RPBE//rev-vdW-DF2 run on CHNH surface species on a NiSi2(111) slab with silicon termination (remark: the same calculation in rev-vdW-DF2 missed its lab check) finished: formation energy (gas-phase references: CH4, NH3, H2) = 2.39 eV
r²SCAN+rVV10//rev-vdW-DF2 run on HCO adsorbate on a Sc/Si-terminated ScSi(010) slab (bulk axes c < a < b) (remark: the same calculation in rev-vdW-DF2 missed its lab check; the program warned about an electronic state) finished: formation energy (gas-phase references: CH4, H2O, H2) = 0.82 eV
DD-PBE0 run on N on O's site in amorphous In2O3, at an O site originally bonded to In at 2.12 Å, In at 2.13 Å, In at 2.26 Å, In at 2.36 Å, Fermi level at the conduction band minimum, against ½N2 and ½O2 (remark: a learned potential made the glass; not checked against measurements, and a related check on crystals missed; a single hole may be bound too weakly; one site in one model) finished: E_form, charge state 0 = 4.89 eV
DFT-HSE06 run on oxygen vacancy near the Al2O3/Ge(001) interface, 3.4 Å into the amorphous Al2O3 from interface 2, the lower (001) face of Ge against Al2O3, at a site bonded to 3 Al, Fermi level at the VBM of Ge, against O2 molecules (remark: one site in one model; a nearby site is lower; a lower state of another sort isn't counted; includes a wider rearrangement of the stack; not checked against measurements) finished: E_form(q = 0) = 6.36 eV
HISS run on F_O in amorphous In-Zn oxide (In:Zn = 1:3), in place of an O atom that was bonded to Zn at 1.99 and 2.02 Å and In at 2.13 and 2.30 Å, Fermi level at the bottom of the conduction band, with 1/2 F2 and 1/2 O2 as references (remark: a learned potential made the glass; not checked against measurements; one site in one model) finished: E_form, charge state +1 = -0.29 eV, E_form, charge state -1 = 0.68 eV
optB88-vdW//rev-vdW-DF2 run on SiHF2 adsorbed on Mo(321) (remark: the same calculation in rev-vdW-DF2 missed its lab check) finished: formation energy (gas-phase references: HF, SiH4, H2) = -4.54 eV
optB88-vdW//rev-vdW-DF2 run on CH3NCH/CoSi2(111) (Si-terminated, Si precoverage 13.5 nm⁻²), 1.12 nm² of surface per periodic cell (remark: the same calculation in rev-vdW-DF2 missed its lab check on clean surfaces; the surface itself rearranges) finished: formation energy (gas-phase references: CH4, NH3, H2) = 1.85 eV, weakening of adsorption relative to the clean surface (positive if weaker) = -0.03 eV
DFT-r2SCAN run on one added water molecule (whole or as two hydroxyls) in amorphous Ga-Zn oxide (Ga:Zn = 1:5), at a site beside a void where it rests at charge 0 as two hydroxyls, with O bonded to Zn at 2.01 Å, Zn at 2.05 Å, Zn at 2.09 Å, and O bonded to Ga at 1.94 Å, Zn at 2.07 Å, Zn at 2.12 Å, Fermi level at the conduction band minimum, against water vapour (remark: a learned potential made the glass; not checked against measurements, and a related check on crystals missed; without dispersion; one site in one model; includes a lasting rearrangement of the glass) finished: E_form, charge state 0 = -1.38 eV
HISS run on one added water molecule (whole or as two hydroxyls) in amorphous Ga-Zn oxide (Ga:Zn = 2:1), at a site beside a void where it rests at charge 0 as two hydroxyls, with O bonded to Zn at 2.03 Å, Zn at 2.10 Å, Zn at 2.11 Å, and O bonded to Ga at 1.88 Å, Zn at 2.09 Å, Fermi level at the conduction band minimum, against water vapour (remark: a learned potential made the glass; not checked against measurements, and a related check on crystals missed; without dispersion; one site in one model) finished: E_form, charge state 0 = -0.57 eV
HSE06 (relaxed in HSE06) run on a-InGaZnO4:Cl_i, site mean, EF set to the CBM, μ = ½E(Cl2) (remark: a learned potential made the glass; not checked against measurements) finished: E_form, charge state -1 = -0.71 eV
optB88-vdW//rev-vdW-DF2 run on Rh(C2H4) adsorbed on the Rh (111) facet (remark: the same calculation in rev-vdW-DF2 missed its lab check) finished: energy of formation from Rh(s), CH4(g) and H2(g) = 2.21 eV
RPBE//rev-vdW-DF2 run on Ir(CH2CHCH2)(CO)(ads) on IrSi(011) (b < a < c setting) with outermost Si layer (remark: the same calculation in rev-vdW-DF2 missed its lab check) finished: formation energy ΔEf with respect to solid iridium and gaseous CH4, H2O and H2 = 4.59 eV
optB88-vdW//rev-vdW-DF2 run on Ru(CO)(ads) on O-precovered Ru(0001) with an O areal density of 9.8 × 10^14 cm⁻², 1.02 nm² of surface per periodic cell (remark: the same calculation in rev-vdW-DF2 missed its lab check on clean surfaces) finished: formation energy ΔEf with respect to solid ruthenium and gaseous CH4, H2O and H2 = 2.93 eV, weakening of adsorption relative to the clean surface (positive if weaker) = 0.81 eV
r²SCAN+rVV10 run on O vacancy near the interface of amorphous SiO2 on monolayer MoS2, site with bonds to 2 Si in the amorphous SiO2 layer, 2.7 Å from interface 1, EF at the top of the monolayer MoS2 valence band, with respect to O2 molecules (remark: one site in one model; not converged with the cell's size; not checked against measurements) finished: E_form(q = +2) = 6.19 eV
r²SCAN+rVV10//rev-vdW-DF2 run on CH2CNHC* on Co/Si-terminated CoSi(100) (remark: the same calculation in rev-vdW-DF2 missed its lab check; the slab's lower magnetic state isn't used) finished: formation energy (gas-phase references: CH4, NH3, H2) = 4.65 eV
r²SCAN+rVV10//rev-vdW-DF2 run on CHCCHCHCHC adsorbed on the Cu (111) facet (remark: the same calculation in rev-vdW-DF2 missed its lab check) finished: formation energy with CH4(g) and H2(g) as reference states = 9.25 eV